Simulation summary

Q: What does r2SCAN meta-GGA give for the tin lead mercury selenide SnPb4HgSe6 (C2, #5)?
A: The formation enthalpy is -0.53 eV per atom.

Task: estimate the r2SCAN meta-GGA result for a (11-20) slab of yttrium palladium silicide YPd2Si (P63/mmc, #194) (10.6 Å thick layer).
Answer: work function φ 3.99 eV